DFT results

crystal	symmetry	case	functional	remark	result
Co<sub>6</sub>GeSi	P4/mmm, no. 123	-	r2SCAN+SOC	-	MAE density -0.52 MJ/m³; magneto-crystalline anisotropy energy E<sub>MCA</sub> -0.049 meV per magnetic atom
Mg2PtSi	P63/mmc	holes	r2SCAN+SOC	The undoped crystal's own electrons and holes change the coefficient by 10 μV/K or more up to 10²¹ per cm³ at 300 K, up to 10²¹ at 600 K and up to 10²¹ at 900 K, and the second set's often at heavier doping and lower temperature too. Those values hang on the overlap, and on giving electrons and holes the same relaxation time	maximum S²σ/τ at 900 K 0.50 ×10¹⁰ W/(m K² s)
Rb<sub>2</sub>U<sub>2</sub>TiS<sub>6</sub>	C2/m, no. 12	-	DFT-HSE06	-	calculated minimum direct band gap 0.62 eV
TeO2	Ima2	-	DFT-r2SCAN	-	single-axis rms displacement u<sub>rms</sub> (Te, 0 K) 0.037 Å; single-axis rms displacement u<sub>rms</sub> (O, 0 K) 0.070 Å
GeSb<sub>2</sub>Te<sub>4</sub>(0001)/ScAl<sub>3</sub>N<sub>4</sub>(010) [wurtzite (11-20)]	-	-	r2SCAN+rVV10 with HSE06 band edges	this method missed its lab check	conduction band discontinuity ΔE<sub>c</sub> (positive if higher in the film) -3.48 eV
Ba<sub>8</sub>NiAgAu<sub>2</sub>	P2/m, no. 10	197Au Mössbauer effect	DFT-r2SCAN	-	quadrupolar splitting for Au 0.55 mm/s; V<sub>zz</sub>(Au) 4.70 ×10²¹ V/m²; Au quadrupolar asymmetry parameter η<sub>Q</sub> 0.81
Sr6IrAu2	Pnnm	-	DFT-r2SCAN	-	V<sub>zz</sub>(Ir) 1.27 ×10²¹ V/m²; Ir quadrupolar asymmetry parameter η<sub>Q</sub> 0.46; abs(C<sub>Q</sub>) for Ir 25.0 MHz; highest pure quadrupole resonance frequency of iridium 12.9 MHz; V<sub>zz</sub>(Au) 4.02 ×10²¹ V/m²; Au quadrupolar asymmetry parameter η<sub>Q</sub> 0.19
V<sub>2</sub>AuAl	P4/mmm, no. 123	-	DFT-r2SCAN	-	abs(C<sub>Q</sub>) for Au 409 MHz; highest pure quadrupole resonance frequency of gold 205 MHz